Calculated properties

When In2Al2As3P [R3m, #160] is calculated with HSE06, the calculated smallest direct gap is 1.482 eV.
When Mg4S2SeTe [Amm2] is calculated with HSE06, the calculated smallest direct gap is 2.532 eV and the hole mass (harmonic mean over directions) is 0.518 m_e.
We ran DD-RSH-CAM on SiSe2 [Ibam] (at 6 GPa) and found that its calculated smallest direct gap is 2.781 eV.
When Mg3MoAs4 [Pmn21, #31] is calculated with HISS+SOC, the calculated smallest direct gap is 1.414 eV.